## terminal O atom attached to only one Hf near the a-HfO₂/monolayer MoS₂ heterointerface, a-HfO₂ side of interface 1, d = 2.0 Å
r²SCAN+rVV10 results
remark: one site in one model; the same calculation in HSE06 missed its lab check
transition level above valence band of monolayer MoS2 (+1/-1): 0.42 eV

## terminal O atom attached to only one Si near the a-SiO₂/monolayer MoS₂ heterointerface, a-SiO₂ side of interface 1, d = 0.5 Å
r²SCAN+rVV10 results
remark: one site in one model; a metastable level in HSE06; includes a wider rearrangement of the stack; not converged with the cell's size; the same calculation in HSE06 missed its lab check
transition level above valence band of monolayer MoS2 (+1/0): 0.78 eV
transition level above valence band of monolayer MoS2 (0/-1): 0.57 eV

## interstitial H near the interface of h-BN on monolayer MoS2, 0.5 Å into the h-BN from interface 1, bonded to 1 N at charge +1, bonded to 1 S at charge -1
HISS results
remark: one site in one model; one charge is only metastable; includes a wider rearrangement of the stack; not converged with the cell's size; the same calculation in HSE06 missed its lab check
transition level above valence band of monolayer MoS2 (+1/-1): 2.18 eV